At the PBEsol+D3 level, SrCu2O2 (I41/amd) (+1% uniaxial strain along [001]) shows an atomic volume of 13.9 A^3/atom.
According to r2SCAN+SOC, tetragonal Ba2CrNbS4O2 (I4/mmm, No. 139) (remark: not the ground state) has a calculated VBM–CBM gap of 0.29 eV.
According to HSE06, tetragonal FeIr2Al3 (P4/mmm, No. 123) (remark: without LO-TO splitting) has a highest optical phonon frequency at Γ of 445 cm^-1.
According to PBEsol, Zr2CSn MAX phase has an electronic density of states near the Fermi level (within about 0.2 eV) of 0.403 states/eV per atom.
Measurements on BeO (wurtzite, P63mc) at ambient pressure find a density of 3.01 g/cm³ (X-ray density). According to r2SCAN, BeO (P63/m) (at 4.5 GPa) has an a-axis length of 6.341 angstrom, a c of 2.731 angstrom, a calculated density of 2.621 g/cm^3, a mean nearest-neighbor separation of 1.563 angstrom, a smallest first-neighbour distance of oxygen of 1.563 angstrom and a largest O–ligand distance in the first coordination shell of 1.728 angstrom.
At the r2SCAN level, tetragonal Zn2SiTe4 (I-42m, No. 121) (remark: doubtful) shows a directional harmonic mean hole mass ⟨1/mh*⟩⁻¹ of 1.021 m₀.
At the HSE06 level, monoclinic CrAs2 (C2/m, No. 12) (+4.5% uniaxial strain along [001], other dimensions held) shows a calculated VBM–CBM gap of 0.00 eV.
At the HSE06 level, cubic ScPtPdIn (F-43m, No. 216) shows a min. optical phonon freq. at Γ (imag. as negative) of 79.12 cm^-1.